Simulation summary

## Bi6O8S in R-3
SevenNet-l3i5 (machine-learned potential) results
shear modulus (Hill average): 18.42 GPa
Young's modulus (Hill average): 37.41 GPa
elastic constant C11: 51.97 GPa
elastic constant C12: -5.60 GPa
elastic constant C13: -1.83 GPa
elastic constant C33: 32.50 GPa

## rubidium niobate in R3m, on the lattice of KNbO3
MACE-MPA-0 (machine-learned potential) results
shear modulus (Hill average): 38.34 GPa
Young's modulus (Hill average): 103.7 GPa
elastic constant C11: 215.6 GPa
elastic constant C12: 82.22 GPa
elastic constant C13: 57.32 GPa
elastic constant C33: 228.9 GPa

## Ba7N2Sb3 in I4/mmm
PET-MAD-S 1.6 (machine-learned potential) results
shear modulus (Hill average): 18.54 GPa
Young's modulus (Hill average): 47.70 GPa
elastic constant C11: 59.64 GPa
elastic constant C12: 25.34 GPa
elastic constant C13: 25.98 GPa
elastic constant C33: 61.07 GPa

## CrPtRuV in Pmmm
MACE-MPA-0 (machine-learned potential) results
shear modulus (Hill average): 110.8 GPa
Young's modulus (Hill average): 281.3 GPa
Poisson's ratio (Hill average): 0.270
longitudinal speed of sound in a polycrystal: 5.417 km/s
transverse speed of sound in a polycrystal: 3.041 km/s
elastic Debye temperature: 419.7 K

## Sc5TiZn6 in Immm
MACE-MPA-0 (machine-learned potential) results
shear modulus (Hill average): 39.84 GPa
Young's modulus (Hill average): 99.01 GPa
Poisson's ratio (Hill average): 0.242
longitudinal speed of sound in a polycrystal: 4.788 km/s
transverse speed of sound in a polycrystal: 2.791 km/s
elastic Debye temperature: 351.8 K

## MnNbPd6 in P4/mmm
MACE-MPA-0 (machine-learned potential) results
shear modulus (Hill average): 86.14 GPa
Young's modulus (Hill average): 222.6 GPa
elastic constant C11: 306.0 GPa
elastic constant C12: 91.02 GPa
elastic constant C13: 137.4 GPa
elastic constant C33: 263.8 GPa

## germanium ditelluride in I-42d
WC results
shear modulus (Hill average): 16.66 GPa
Young's modulus (Hill average): 40.55 GPa
elastic constant C11: 37.08 GPa
elastic constant C12: 9.08 GPa
elastic constant C13: 21.48 GPa
elastic constant C33: 44.79 GPa

## Al4CoIrNi2 in I4mm
PET-OMat-S (machine-learned potential) results
shear modulus (Hill average): 67.70 GPa
Young's modulus (Hill average): 179.9 GPa
elastic constant C11: 289.1 GPa
elastic constant C12: 69.92 GPa
elastic constant C13: 162.6 GPa
elastic constant C33: 202.5 GPa